First-principles data

PbBr2 (space group Cmce), +1% biaxial strain in the (001) plane | DFT (LDA) (remark: without LO-TO splitting) | maximum zone-center phonon frequency (no LO-TO splitting): 151 cm-1
Al2SnO5 (space group Pnma, no. 62) | SevenNet-l3i5 (machine-learned potential) (remark: without LO-TO splitting) | maximum zone-center phonon frequency (no LO-TO splitting): 951 cm-1
ordered Sn1.5Si0.5C (space group P3m1, no. 156) | MACE-MPA-0 (machine-learned potential) (remark: without LO-TO splitting) | maximum zone-center phonon frequency (no LO-TO splitting): 865 cm-1
La2PbSnO6 (space group R-3) | DFT-PBE (remark: without LO-TO splitting) | maximum zone-center phonon frequency (no LO-TO splitting): 564 cm-1